Computed values

Q: What does GGA-PBEsol give for chalcopyrite CuGaTe2 (space group I-42d) (+1.5% uniaxial strain along [001]) (remark: without LO-TO splitting)?
A: The highest phonon wavenumber at q = 0 (without LO–TO splitting) is 205 1/cm.

Q: What does r²SCAN give for TiGeP2O (space group Cc) (remark: without LO-TO splitting)?
A: The highest phonon wavenumber at q = 0 (without LO–TO splitting) is 747 1/cm.

Task: estimate the HSE result for MgCdGe2As4 (space group I-4) (+1% uniaxial strain along [100]) (remark: without LO-TO splitting).
Answer: highest phonon wavenumber at q = 0 (without LO–TO splitting) 293 1/cm

Task: estimate the HSE result for NbMoCN (space group R3m) (at 5 GPa) (remark: without LO-TO splitting).
Answer: highest phonon wavenumber at q = 0 (without LO–TO splitting) 744 1/cm

Task: estimate the PET-OMat-S (machine-learned potential) result for Rb2HfBr6 (space group I4/m) (remark: without LO-TO splitting).
Answer: highest phonon wavenumber at q = 0 (without LO–TO splitting) 192 1/cm

Q: What does GGA-PBEsol give for NiAl3 (space group C2/m) (+2% uniaxial strain along [100]) (remark: without LO-TO splitting)?
A: The highest phonon wavenumber at q = 0 (without LO–TO splitting) is 394 1/cm.

Task: estimate the rVV10 result for ScSbSe3 (space group P2_1/m) (-1% uniaxial strain along [100]) (remark: without LO-TO splitting).
Answer: highest phonon wavenumber at q = 0 (without LO–TO splitting) 246 1/cm

Task: estimate the GGA-PBEsol result for Ta2PtAl3 (space group P3m1) (remark: without LO-TO splitting).
Answer: highest phonon wavenumber at q = 0 (without LO–TO splitting) 352 1/cm

Q: What does GGA-PBEsol give for dhcp Cu (remark: without LO-TO splitting)?
A: The highest phonon wavenumber at q = 0 (without LO–TO splitting) is 258 1/cm.

Q: What does GGA-PBEsol give for NaLiS (space group F-43m) (remark: without LO-TO splitting)?
A: The highest phonon wavenumber at q = 0 (without LO–TO splitting) is 265 1/cm.

Task: estimate the r²SCAN+D3(BJ)-ATM result for KCd2InSe4 (space group I-42m) (remark: doubtful: it relaxed to a cell whose proportions differ from the given one's by over 8%; without LO-TO splitting).
Answer: highest phonon wavenumber at q = 0 (without LO–TO splitting) 226 1/cm

Task: estimate the r²SCAN result for Ba2ScNbO6 (space group C2/m) (on the lattice of Sr2ScNbO6) (remark: without LO-TO splitting).
Answer: highest phonon wavenumber at q = 0 (without LO–TO splitting) 867 1/cm

Task: estimate the r²SCAN result for Cd2Hg3Te5 (space group R3m) (remark: without LO-TO splitting).
Answer: highest phonon wavenumber at q = 0 (without LO–TO splitting) 151 1/cm

Task: estimate the PET-OMat-S (machine-learned potential) result for TiSe (space group P-6m2) (remark: without LO-TO splitting).
Answer: highest phonon wavenumber at q = 0 (without LO–TO splitting) 277 1/cm

Task: estimate the r²SCAN result for CuNb2S5O (space group P1) (+4.5% uniaxial strain along [010], other dimensions held) (remark: without LO-TO splitting).
Answer: highest phonon wavenumber at q = 0 (without LO–TO splitting) 661 1/cm

Task: estimate the EAM (force field) result for AgAl7 (space group Fm-3m) (remark: without LO-TO splitting).
Answer: highest phonon wavenumber at q = 0 (without LO–TO splitting) 300 1/cm

Q: What does GGA-PBEsol give for BaSrNb2O6 (space group Fm-3m) (at 2.5 GPa) (remark: without LO-TO splitting)?
A: The highest phonon wavenumber at q = 0 (without LO–TO splitting) is 756 1/cm.

Task: estimate the PET-OMat-S (machine-learned potential) result for Ta2In (space group I4/mmm) (on the lattice of V2In) (remark: without LO-TO splitting).
Answer: highest phonon wavenumber at q = 0 (without LO–TO splitting) 219 1/cm

Task: estimate the r²SCAN result for Ba3Al3Ge2SbO14 (space group P321) (remark: without LO-TO splitting).
Answer: highest phonon wavenumber at q = 0 (without LO–TO splitting) 870 1/cm

Task: estimate the DFT-LDA result for Cd2GeSiBi4 (space group I-4) (at 3 GPa) (remark: without LO-TO splitting).
Answer: highest phonon wavenumber at q = 0 (without LO–TO splitting) 318 1/cm

Task: estimate the r²SCAN result for Sc4Si3GeO14 (space group Pm) (remark: without LO-TO splitting).
Answer: highest phonon wavenumber at q = 0 (without LO–TO splitting) 1045 1/cm

Q: What does r²SCAN+D3(BJ) give for BrF5 (space group Cmc2_1) (at 4.5 GPa) (remark: without LO-TO splitting)?
A: The highest phonon wavenumber at q = 0 (without LO–TO splitting) is 698 1/cm.

Task: estimate the AM05 result for BaMgHg2Al2 (space group P-3m1) (remark: without LO-TO splitting).
Answer: highest phonon wavenumber at q = 0 (without LO–TO splitting) 271 1/cm

Task: estimate the HISS result for NbIrTiAl (space group F-43m) (remark: not the ground state; without LO-TO splitting).
Answer: highest phonon wavenumber at q = 0 (without LO–TO splitting) 326 1/cm

Task: estimate the GGA-PBEsol result for ordered InP0.4As0.6 (space group Imm2) (remark: without LO-TO splitting).
Answer: highest phonon wavenumber at q = 0 (without LO–TO splitting) 318 1/cm

Q: What does PET-MAD-S 1.6 (machine-learned potential) give for ordered HgS0.2Te0.8 (space group R3m) (remark: without LO-TO splitting)?
A: The highest phonon wavenumber at q = 0 (without LO–TO splitting) is 236 1/cm.

Task: estimate the PET-MAD-S 1.6 (machine-learned potential) result for CaPd2Au4 (space group I4/mmm) (remark: without LO-TO splitting).
Answer: highest phonon wavenumber at q = 0 (without LO–TO splitting) 213 1/cm

Task: estimate the r²SCAN result for Cs3Ag2Br (space group P4/mmm) (remark: without LO-TO splitting).
Answer: highest phonon wavenumber at q = 0 (without LO–TO splitting) 81 1/cm

Q: What does GGA-PBEsol give for YInSc2Te2 (space group P4mm) (+1.6% biaxial strain in the (001) plane) (remark: without LO-TO splitting)?
A: The highest phonon wavenumber at q = 0 (without LO–TO splitting) is 255 1/cm.

Task: estimate the DFT-LDA result for RbZnP (space group P63/mmc) (remark: without LO-TO splitting).
Answer: highest phonon wavenumber at q = 0 (without LO–TO splitting) 334 1/cm

Q: What does DFT-LDA give for KIrS2 (space group R3m) (+3% uniaxial strain along [0001], other dimensions held) (remark: without LO-TO splitting)?
A: The highest phonon wavenumber at q = 0 (without LO–TO splitting) is 356 1/cm.

Q: What does MACE-MPA-0 (machine-learned potential) give for CaNi2PdZn2 (space group P-3m1) (remark: without LO-TO splitting)?
A: The highest phonon wavenumber at q = 0 (without LO–TO splitting) is 205 1/cm.